Simulation summary

[r2SCAN+rVV10] rutile-phase TiO2 containing 2 Al in place of Ti and 1 vacant O site per 16 formula units, min-energy config. found, (110) film, 50% of full strain to MoO2 lattice, SG Cm, ideal rutile axes, a ≤ b (remark: this method missed its lab check; the rutile cell can't hold a distortion that may lower it; for one orientation of the dopants; the cell is polar, so this may be a frozen ferroelectric's response; r2SCAN+rVV10 missed a lab check of how strain shifts anatase's soft mode; undoped rutile TiO2 comes out much too soft): soft-mode frequency (E ∥ a) = 69 cm^-1, soft TO mode frequency for E ∥ b = 69 cm^-1, soft-mode frequency along the c axis = 79 cm^-1, soft-mode fraction of the ionic dielectric constant along a = 0.31, soft-mode fraction of the ionic dielectric tensor component ε_ion,bb = 0.31, fraction of the c-axis ionic permittivity due to the soft mode = 0.41
[DFT (PBEsol)] Ba-doped SrTiO3 perovskite (3 Ba replacing Sr per 4 f.u.), lowest arrangement found, (111) film clamped to the lattice of SrRuO3, space group Pm, pseudocubic axes a ≤ b ≤ c (remark: the same calculation in r2SCAN+rVV10 missed its lab check; for one orientation of the dopants; the cell is polar, so this may be a frozen ferroelectric's response; r2SCAN+rVV10 missed a lab check of how strain shifts anatase's soft mode; omits the quantum motion that keeps real SrTiO3 non-polar): soft-mode frequency (E ∥ a) = 158 cm^-1, soft TO mode frequency for E ∥ b = 160 cm^-1, soft-mode frequency along the c axis = 160 cm^-1, soft-mode fraction of the ionic dielectric constant along a = 0.46, soft-mode fraction of the ionic dielectric tensor component ε_ion,bb = 0.11, fraction of the c-axis ionic permittivity due to the soft mode = 0.11